Calculated properties

With r2SCAN+SOC, we obtain for Zn3Pd3Sc4Mg2 (Imm2, no. 44) (remark: doubtful: it includes the strain energy of another functional's geometry) an energy of mixing from Sc2PdZn and Mg2PdZn in the Fm-3m structure of -20.14 meV/atom.